DFT results

Within HSE06, V5Mo4Rh (110) (space group No. 123) (slab thickness = 6.4 Å) is found to have a calculated VBM–CBM gap of 0.0 eV.